DFT results

Calculations on Na substituting for K (10-fold site) in K4HgP2 (space group R-3m) (1 in 16) with DFT-PBEsol yield a substitution energy of 0.25 eV.
With DFT-PBEsol, we obtain for the (001) facet of Ag2 Sc1 (space group I4/mmm) (9.0 Å slab) a mean density of states in a window of roughly ±0.2 eV centred on EF of 0.948 states/eV per atom.
With LAK, we obtain for neutral Va_{O} (site 5 of 5) in Nb1 O5 Ta1 (space group Pm) (28 atoms/cell) (remark: doubtful: the moment doesn't fit the electron count, so bands are partly filled on this k-mesh) a M_tot per cell of 1.111 μ_B and a largest atomic spin magnetic moment of 0.784 μ_B.
Calculations on the (0001) facet of Co2 Ru1 (space group P-3m1) (18.3 Å slab) with DFT (LDA) (remark: not the ground state) yield a calculated electronic band gap of 0.00 eV.
With RPBE, we obtain for the (100) facet of Al2 Ga1 N3 (space group Cmc21) (9.4 Å slab) an electron affinity of 2.89 eV.
With DFT (LDA), we obtain for the (100) facet of Hf1 O4 Sn1 (space group Cmmm) (6.8 Å slab) a valence band maximum below the vacuum level of 8.00 eV.
Calculations on B_{Al} in Al1 Ga1 In1 N3 (space group P3m1) (site fraction 1/4) with HSE06@PBE yield a calculated largest energy gap near the Fermi level of 1.766 eV and a calculated energy separation between the highest filled and lowest empty states of 1.766 eV.
With DFT-PBE, we obtain for the (11-20) surface of Ga3Al2As5 (space group R3m) (6.1 Å film) a calculated electronic band gap of 0.36 eV. In experiments on Al0.40Ga0.60As (alloy, F-43m), the band gap is 1.92 eV (film, 296 K, band-edge photoluminescence peak energy, composition by AES).
With DFT-PBEsol, we obtain for Y_{Sr} in As2 Cu4 Sr1 (space group R-3m) (site fraction 1/4) a substitution energy of -0.27 eV.
With DFT (r2SCAN), we obtain for Ag substituting for Ti (site 1 of 3) in TaTi3Si4 (space group Pmmm) (1 in 12) (remark: doubtful: it includes the strain energy of another functional's geometry) a substitution energy of 2.49 eV.
Calculations on the (111) facet of L12 Pt3Mn (6.8 Å slab) with DFT (r2SCAN) yield a workfunction of 5.16 eV.
With DFT-PBEsol, we obtain for Cu2InScO4 (space group P-3m1) a calculated direct band gap of 1.068 eV.